Computed values

Task: estimate the r²SCAN+rVV10 on r²SCAN geometries result for the recoil ejection of SiF2 from the surface of p(2×2)-reconstructed Si(100) slab (initially adsorbate-free, tilted dimers) with HF added at an areal density of 5.1 nm⁻² (kick along the outward normal to the group SiF2 as a whole, which has 2 Si-Si bonds to the surface and whose Si lies 1.37 Å below the highest atom, 1.18 nm² cell at 0 K) (remark: the same calculation in r2SCAN missed its lab check on differences between elements' cohesive energies).
Answer: frozen-geometry removal energy E_rem of neutral SiF2 3.83 eV

Q: What does RPBE on r²SCAN geometries give for the recoil ejection of Cl from the surface of H/Si0.5Ge0.5(100)-(2×1) (1 H per dimer atom) + HCl (4.9 nm⁻²) (kick along the outward normal to the Cl atom, which has 1 Cl-Si bond to the surface and is outermost, 1.22 nm² cell at 0 K) (remark: not checked against measurements)?
A: The energy to remove a neutral Cl atom to infinity without relaxation is 4.16 eV.

Q: What does RPBE on r²SCAN geometries give for the recoil ejection of O from the surface of α-quartz SiO2(0001) with 9.7 geminal silanols per nm² (kick along the outward normal to the O atom, which has 2 O-Si bonds to the surface and lies 1.51 Å below the highest atom, 1.44 nm² cell at 0 K) (remark: not checked against measurements)?
A: The energy to remove a neutral O atom to infinity without relaxation is 8.79 eV.

Q: What does RPBE on r²SCAN geometries give for the recoil ejection of Ti from the surface of pristine (100) facet of TiN (kick along the outward normal to the Ti atom, which has 5 Ti-N bonds to the surface and lies 0.16 Å below the highest atom, 0.71 nm² cell at 0 K) (remark: not checked against measurements; the free atom's calculated spin isn't the real one's)?
A: The energy to remove a neutral Ti atom to infinity without relaxation is 8.89 eV.

Task: estimate the PBEsol on r²SCAN geometries result for the recoil ejection of H from the surface of β-phase Si3N4(10-10) functionalized with 4.5 NH2 nm⁻² and 4.5 NH nm⁻² (kick along the outward normal to the H atom, which has 1 H-N bond to the surface and is outermost, 1.32 nm² cell at 0 K) (remark: not checked against measurements).
Answer: energy to remove a neutral H atom to infinity without relaxation 5.04 eV